Calculated properties

[r²SCAN on r²SCAN+rVV10 geometries] surface of dried amorphous SiO2, with exposed Si atoms under strain and 1.4 free OH per square nanometre, C atom (bonded to H and 2 N; C-N 1.31 to 1.37 Å) of intact adsorbed 1,2,4-triazole, θ = 0.69 nm⁻² (remark: one small patch, and a learned potential made the glass; the surface is metastable, as it has a lower form): C Bader charge (ground state) = 1.08 e, atoms-in-molecules (AIM) charge on C with the core vacancy present and its charge counted = -0.17 e, adsorbate's uptake of Bader electrons in response to core ionisation (overstates the charge transfer) = 0.12
[r²SCAN on r²SCAN+rVV10 geometries] hydroxylated α-Al2O3(0001) termination with 15.3 μ-OH/nm², C atom (in C4H12NSi; bonded to 3 H and Si; one of 2 alike) of the adsorbed product of the step O-H* + SiMe2(NMe2)2 → O-SiMe2(NMe2)* + HNMe2, θ = 0.73 nm⁻² (remark: the product may have lower forms): C Bader charge (ground state) = -0.73 e, atoms-in-molecules (AIM) charge on C with the core vacancy present and its charge counted = -1.40 e, adsorbate's uptake of Bader electrons in response to core ionisation (overstates the charge transfer) = 0.11
[r²SCAN on r²SCAN+rVV10 geometries] adsorbate-free Mo(110), C atom (bonded to O, and to 3 Mo of the surface) of intact adsorbed CO, θ = 0.89 nm⁻²: C Bader charge (ground state) = 0.07 e, atoms-in-molecules (AIM) charge on C with the core vacancy present and its charge counted = -0.52 e, adsorbate's uptake of Bader electrons in response to core ionisation (overstates the charge transfer) = 1.10
[r²SCAN on r²SCAN+rVV10 geometries] adsorbate-free Ir(111), C atom (in C2H6B; bonded to 3 H and B, and to Ir of the surface) of reacted BMe3 (split into C2H6B (on Ir) and CH3 (on Ir)), θ = 0.98 nm⁻² (remark: other products may be lower): C Bader charge (ground state) = -0.66 e, atoms-in-molecules (AIM) charge on C with the core vacancy present and its charge counted = -1.36 e, adsorbate's uptake of Bader electrons in response to core ionisation (overstates the charge transfer) = 0.63